- Ta3B4 (#71), palladium-on-tantalum substitution (7-fold site), 1 in every 15 substituted: HSE06 hybrid DFT near-Fermi-level density of states (DOS, window half-width ≈ 0.4 eV) 0.196 states/eV per atom
- Li9BiSb2 (Immm), (001) surface, 13.9 Å film: GW (G0W0 from r²SCAN) calculated band gap E_g 1.73 eV